DFT results

H/Si(100)-(2×1) at 1 ML coverage (one H on each dimerized Si), band of the C-C stretch of CH3 bonded to C (mixed with the N-C stretch of CH2 bonded to C and N; the 3rd highest in wavenumber of 3 such; 2 modes per cell) at the reacting site after the step Si-H* + Hf(NEtMe)4 → Si-Hf(NEtMe)3* + HNEtMe, 1.2 nm² cell; r2SCAN+rVV10 (remark: the product may have lower forms); harmonic wavenumber of the band's lowest mode 899 cm-1; harmonic wavenumber of the band's highest mode 904 cm-1
α-cristobalite SiO2(101) with 4.9 single silanols per nm², band of the umbrella of CH3 bonded to C (6 modes per cell) at the reacting site after the step O-H* + Hf(OiPr)4 → O-Hf(OiPr)3* + iPrOH, 1.6 nm² cell; r2SCAN+rVV10 (remark: such values missed their lab check in r2SCAN+rVV10; the product may have lower forms); harmonic wavenumber of the band's lowest mode 1378 cm-1; harmonic wavenumber of the band's highest mode 1398 cm-1